Calculated properties

Compound  System  Theory  Remark  Trap energy ET − EV for the +6/+4 transition, with respect to the a-In2O3 valence band [eV]  Trap energy ET − EV for the +6/0 transition, with respect to the a-In2O3 valence band [eV]  Trap energy ET − EV for the +4/0 transition, with respect to the a-In2O3 valence band [eV]
near-interface O vacancy with added NH, for a-HfO2 on a-In2O3  5.4 Å into the amorphous HfO2 from interface 1  DFT-HSE06  one site in one model; the passivant doesn't stay bonded at the defect; includes a wider rearrangement of the stack; an unsure charge correction; its depth differs with its charge; this method missed its lab check  1.59  1.51  1.46